| compound | space group | case | functional | remark | ⁶⁹Ga isotropic hyperfine coupling [MHz] | b(⁶⁹Ga) (axial hf term, A∥ = a + 2b) [MHz] |
|---|---|---|---|---|---|---|
| wurtzite GaN | P6₃mc | interstitial Ru atom, charge +1, spin 1/2, about Cs symmetry, nucleus: Ga with 4 N at 1.90 to 1.94 Å, 4.2 Å from the atom with the most spin | PBEsol on HSE06 geometries | this charge is never the stable one; the isotropic part lacks core polarization | 271 | 11.7 |